Computed values

compound, symmetry, case, theory, remark, result, measured
cubic KB6, Pm-3m, "substitutional selenium on the boron site (Se_B), 1 out of 24", DFT-r2SCAN, -, energy of substitution -0.1 eV, -
monoclinic PbCd3S4, Cm, "substitutional selenium on the sulfur site (Se_S) (next to 3 Cd), 1 out of 16", BEEF-vdW, doubtful: it includes the strain energy of another functional's geometry, energy of substitution 0.3 eV, -
trigonal BaPtTeO6(11-20) surface, P312, thickness t = 10.5 Å, DFT-HSE06, -, mean distance to the closest neighbouring atom 1.984 angstrom; distance between the top and bottom atomic planes of the slab 9.887 angstrom; shortest interatomic distance 1.794 angstrom, -
W2STe3, Pmn21, "Cl substituting for S, 1 in 4", DFT (LDA), doubtful: it includes the strain energy of another functional's geometry, energy of substitution 1.3 eV, -
tetragonal HfIrCoAl, I-4m2, -, DFT-r2SCAN, -, mean atomic volume 15 Å3/atom, -
orthorhombic GaS, Pnnm, -, DFT-r2SCAN, -, a-axis length 5.480 angstrom; unit cell dimension b 9.132 angstrom; unit cell dimension c 3.653 angstrom, -
monoclinic ZrS3, P21/m, "substitutional zinc on the sulfur site (Zn_S) (site 2 of 3), 1 out of 36", r2SCAN+D3(BJ), "doubtful: the k-mesh, or the interpolation on it, may be too coarse", theoretical energy gap between occupied and unoccupied states 0.000 eV, -
monoclinic InGa7As3Sb5, Pm, "substitutional phosphorus on the antimony site (P_Sb) (site 5 of 5), 1 out of 10", DFT-r2SCAN, -, a-axis length 6.932 angstrom; unit cell dimension b 4.202 angstrom; unit cell dimension c 14.63 angstrom; average distance from the dopant site to its 4 nearest neighbors 2.444 angstrom; per-atom volume change ΔV/V_0 -2.147 %, -
monoclinic Mg2GaAl2(100) surface, P2/m, thickness t = 13.0 Å, DFT-HSE06, -, "near-Fermi-level density of states (DOS, window half-width ≈ 0.2 eV) 0.301 states/eV per atom", -
Ti2W7, P-3m1, "Ta substituting for W (next to 4 Ti and 10 W), 1 in 28", r2SCAN+SOC, doubtful: it includes the strain energy of another functional's geometry, energy of substitution 0.1 eV, -
MgZn3Se2Te2, Cmm2, -, rev-vdW-DF2, doubtful: it includes the strain energy of another functional's geometry, ΔH_f -0.6 eV/atom, -
WV3SeTe7, Cm, "neutral Te vacancy (site 5 of 7), 36-atom cell, from the pure elements", r2SCAN+rVV10, -, formation enthalpy 0.5 eV, -
triclinic SbN2Te2, P-1, -, r2SCAN+D3(BJ), -, a-axis length 4.086 angstrom; unit cell dimension b 4.086 angstrom; unit cell dimension c 10.57 angstrom, -
tetragonal Ta8Co(110) surface, I4/mmm, thickness t = 20.3 Å, optB88-vdW, -, "near-Fermi-level density of states (DOS, window half-width ≈ 0.2 eV) 0.945 states/eV per atom", -
rhombohedral Cr2GaC(11-20) surface, R3m, thickness t = 5.6 Å, DFT-PBEsol, "doubtful: differences from other cells or methods may come from unequal k-meshes, smearings or other settings", largest atomic spin magnetic moment 1.867 μB, -
SrIr2Si2, I4/mmm, "(100) surface, 16.4 Å film", DFT-HSE06, doubtful: it includes the strain energy of another functional's geometry, surface energy per unit area 1.8 J m-2, -
monoclinic Zr2Ta2MoC5, Cm, "substitutional tin on the tantalum site (Sn_Ta) (site 1 of 2), 1 out of 6", DFT-r2SCAN, -, a-axis length 5.592 angstrom; unit cell dimension b 3.228 angstrom; unit cell dimension c 13.22 angstrom; average distance from the dopant site to its 6 nearest neighbors 2.300 angstrom; per-atom volume change ΔV/V_0 1.347 %, -
HfFe4Pt, F-43m, -, PBEsol+DMFT, -, largest long-lived d-shell local moment in the paramagnetic state 1.589 μB; maximum equal-time d-shell moment 2.268 μB, -
monoclinic AsS, C2/m, "substitutional bromine on the sulfur site (Br_S), 1 out of 24", HSE06+D3(BJ), -, "near-Fermi-level density of states (DOS, window half-width ≈ 0.4 eV) 0.126 states/eV per atom", -
triclinic SiSn, P1, "substitutional arsenic on the tin site (As_Sn) (next to 2 Si and 2 Sn), 1 out of 16", DFT-r2SCAN, -, energy of substitution 0.0 eV, -
Nb14WRh, Cmmm, -, DFT-PBEsol, -, "near-Fermi-level density of states (DOS, window half-width ≈ 0.4 eV) 1.046 states/eV per atom", -
monoclinic CsInBr2(001) surface, C2/c, thickness t = 10.0 Å, DFT-PBEsol, -, surface energy per unit area 0.1 J m-2, -
SrIrZnO5, C2/c, "Cu substituting for Zn, 1 in 4", DFT-r2SCAN, -, energy of substitution 1.9 eV, -
CsCl-type CsH(110) surface, -, thickness t = 13.1 Å, DFT-HSE06, -, theoretical direct band gap 3.481 eV, CsH (Fm-3m): band gap 4.4 eV (at zero pressure)